Simulation summary

Within HSE, LiRbSe in P4/nmm is found to have a theoretical smallest direct band-gap energy Eg,dir of 3.45 eV.